Calculated properties

According to PET-OMAD-S (machine-learned potential), tetragonal Pd3ScMg2 (P4/mmm, #123) (+1.5% uniaxial strain along [110]) has a softest optical mode frequency at q = 0 (negative if unstable) of 86.68 1/cm.